We ran HSE06+D3 on a Va_Te^0 center in YAlTe3 (space group Cmc21, no. 36) and found that its total magnetic moment change ΔM upon vacancy formation is 0.00 μB.
When a Va_Sc^0 center in ScPt3 (space group P63/mmc, no. 194) is calculated with r²SCAN, the total magnetic moment change ΔM upon vacancy formation is 0.00 μB.
We ran r²SCAN on a Va_Cu^0 center in Zr3CuS (space group Cmcm, no. 63) and found that its total magnetic moment change ΔM upon vacancy formation is 0.00 μB.
When a Va_Sb^0 center in Y5Ag2Sb (space group I4/mcm, no. 140) is calculated with r2SCAN+rVV10, the total magnetic moment change ΔM upon vacancy formation is 0.00 μB.
When a Va_N^0 center in Lu2Hf3N6 (space group C2/m, no. 12) is calculated with r²SCAN, the total magnetic moment change ΔM upon vacancy formation is 0.00 μB.
When a Va_Zr^0 center in Zr12O23 (space group P1, no. 1) is calculated with r²SCAN, the total magnetic moment change ΔM upon vacancy formation is 0.00 μB.
When a Va_O^0 center in PrPa2O6 (space group P-3m1, no. 164) is calculated with r²SCAN (remark: 4f moments left out), the total magnetic moment change ΔM upon vacancy formation is 0.23 μB.
When a neutral O vacancy in Hg4Ti6Ta4O25 (space group P2/c) is calculated with r2SCAN+U, the total magnetic moment change ΔM upon vacancy formation is 0.00 μB.